crystal	system	method	result
gaseous ScCp2(SiH3)⁻	doublet, anion of: bis(cyclopentadienyl)(silyl)scandium	ωB97X-D3(BJ)	shortest Sc-C distance (center to ligand) 2.455 Å; longest Sc-C distance (center to ligand) 2.530 Å; Sc-Si distance 2.805 Å; Cp-Sc-Cp angle 138 degrees; smallest Cp-Sc-Si angle 110 degrees; largest Cp-Sc-Si angle 112 degrees
gaseous Sc(iPr)Cl2⁻	doublet, rearranged, anion of: dichloro(isopropyl)scandium	ωB97X-D3(BJ)	shortest Sc-C distance 2.260 Å; shortest Sc-Cl distance 2.413 Å